[HISS] Si(001)/Si2N2O interface, Si dangling bond (backed by three Si, a centre of the Pb family) with added OH near the interface, 0.9 Å into the Si from interface 1 (remark: one site in one model; the site was built around H, so may be tight; a lower structure may be missing; its depth differs with its charge; not checked against measurements): passivation reaction energy (negative if exothermic) exchanging atoms with O2 molecules and H2 molecules at a Fermi level at mid-gap of Si = -4.01 eV, energy of the passivation reaction consuming H2O and liberating 1/2 H2, for a Fermi level in the middle of the Si gap (negative values exothermic) = -1.25 eV